First-principles data

Within LAK on r2SCAN geometries, an O atom (bonded to 2 In and 2 Zn; 2.75 Å from the defect) at an O vacancy (charge +2; the missing O was bonded to 1 In, 1 Ga and 1 Zn; nearest metals In at 2.3 Å, Zn at 2.7 Å, Zn at 2.7 Å, Ga at 3.2 Å and Ga at 3.4 Å) in a-InGaZnO (In:Ga:Zn = 4:2:3) (remark: such values missed their lab check; a learned potential made the glass; includes a lasting rearrangement of the glass; the sign means little, as η is near 1) is found to have a C_Q(¹⁷O) of -1.33 MHz.

Within LAK on r2SCAN geometries, an O atom (bonded to 3 Ga at 1.84 to 1.94 Å) in amorphous indium gallium oxide with an atomic In:Ga ratio of 1:1 (melt-quench model no. 8, without defects) (remark: such values missed their lab check; a learned potential made the glass) is found to have a C_Q(¹⁷O) of 4.37 MHz.

Within PBE0-D3(BJ)/SMD//B3LYP-D4, the GeH2(OH)-GeH3 germanium cluster model with its Ge-Ge bond oxidized by H2O2 and HCl in aqueous solution (3 more explicit waters, c(etchant) = 1 mol/L, etchant preassembled, oxidation in multiple steps) (remark: this method missed its lab check; no saddle was found, so a constrained structure stands in for it) is found to have a Gibbs free energy of the first transition state (Ge-O bond formation) relative to the separated reactants at 25 °C of 23.6 kJ mol⁻¹.

Within r2SCAN+rVV10, a 5-atom aluminum nucleus on the surface of monolayer MoTe2 (lowest-lying isomer found, unreacted with the support) (remark: this method missed its lab check) is found to have a cluster binding energy per atom vs. separated adatoms on the surface (positive = bound) of 0.77 eV, a binding energy of one atom to the rest of the adsorbed cluster, relative to an isolated adatom (positive if bound) of 1.03 eV, an energy per metal atom referenced to the bulk phase of the metal of 1.53 eV, an average binding energy per atom of the supported cluster, free-atom reference (positive = bound) of 2.21 eV and an energy required to break up into separate 3- and 2-atom clusters on the surface of 2.16 eV.

Within hybrid DFT (HSE06), an N dangling bond (two Si back-bonds) carrying added H in the interface region of Si3N4 on polar Al0.25Ga0.75N (1.8 Å deep in a-Si3N4 on N-face Al0.25Ga0.75N (000-1), interface 2) (remark: one site in one model) is found to have a net spin moment, q = 0 of 0.00 μ_B.

cubic ruthenium [Fm-3m] (under uniaxial compression along [100], all other stress components relaxed) was studied in DFT (r2SCAN) (remark: not checked against measurements; run without spin, though a magnetic state lies lower at the highest stress; in r2SCAN an instability sets in before the peak), where its ideal strength in compression (first peak of true stress vs. strain) equals 48.9 GPa, its compressive strain (L0 − L)/L0 at the stress peak equals 14.5 % and its theoretical strength as a fraction of the modulus of elasticity E equals 0.144.

Within DFT (r2SCAN), cubic trimolybdenum silicide [Pm-3n] (Cr3Si structure, under uniaxial tensile stress along [100]) (remark: past the first instability in r2SCAN) is found to have a transverse strain perpendicular to the loading direction and to [010] at 20% tensile strain of -3.6 %, a transverse strain perpendicular to the loading direction and to [010] at 22.5% tensile strain of -4.0 %, a transverse strain perpendicular to the loading direction and to [010] at 25% tensile strain of -4.3 %, a transverse strain perpendicular to the loading direction and to [010] at 27.5% tensile strain of -4.6 %, a transverse strain perpendicular to the loading direction and to [010] at 30% tensile strain of -4.9 % and a transverse strain perpendicular to the loading direction and to [010] at 32.5% tensile strain of -5.2 %.

Within r2SCAN+rVV10 on r2SCAN geometries, the recoil ejection of Si(OH) from the surface of reconstructed OH-terminated amorphous SiO2 (surface-normal impulse toward the vacuum on all of Si(OH), linked to the slab by 3 Si–O bonds, its Si located 1.69 Å below the uppermost atom, 1.45 nm² cell at 0 K) (remark: not checked against measurements; a learned potential made the glass) is found to have an energy required to fully detach neutral Si(OH) without re-optimisation of either fragment of 15.79 eV.

Within LAK on r2SCAN geometries, an In atom (bonded to 5 O; to 6 O without the defect; 2.66 Å from the defect) at an O vacancy (charge +2; the missing O was bonded to 4 In; nearest metals In at 2.3 Å, In at 2.3 Å, In at 2.5 Å, In at 2.7 Å and Ga at 3.8 Å) in amorphous indium gallium oxide with an atomic In:Ga ratio of 2:1 (remark: such values missed their lab check, which had only other elements; a learned potential made the glass) is found to have a ¹¹⁵In quadrupole coupling C_Q (eQV_zz/h) of 391 MHz.

Within harmonic transition-state theory on optB88-vdW//rev-vdW-DF2, the surface step SiH2N(C(CH3)(NCH3))(CH3)* → SiHN(C(CH3)(NCH3))(CH3)* + H* on the Ni/Si-terminated NiSi(010) surface (axes b < a < c) (remark: the same calculation in rev-vdW-DF2 missed its lab check on barriers; the surface itself rearranges; the saddle is mainly another motion than the bond's breaking) is found to have a log10 kf(200 °C) in s⁻¹ of 12.1, a log10 kf(300 °C) in s⁻¹ of 12.3, a log10 kf(400 °C) in s⁻¹ of 12.5 and a log10(k_rev/s⁻¹) at 300 °C, per site at unit coverages of 9.6.

Within binary-encounter-Bethe (BEB) theory on G0W0 levels//ωB97X-D3(BJ), gaseous TiCl2(NH2)2 (name: diamidodichlorotitanium) (remark: not checked against measurements) is found to have a total EI cross section (12 eV) of 0.433 Å², a total EI cross section (15 eV) of 2.72 Å², a total EI cross section (20 eV) of 6.52 Å², a total EI cross section (30 eV) of 11.5 Å², a total EI cross section (50 eV) of 15.5 Å² and a total EI cross section (70 eV) of 16.3 Å².

the aqueous cleavage of the Ge-O bond of Ge(GeH3)2(OH)-OGeH3 (a cluster model of germanium's native oxide) by H2O2 (keeping its O-O bond) (plus 3 explicit H2O, etchant conc. 1 M, proceeding associatively) was studied in B3LYP-D4/C-PCM (remark: this method missed its lab check), where its Gibbs free energy at 25 °C of the upper point relative to the lower point (points taken from the ωB97M-V barrier) equals 79.5 kJ mol⁻¹.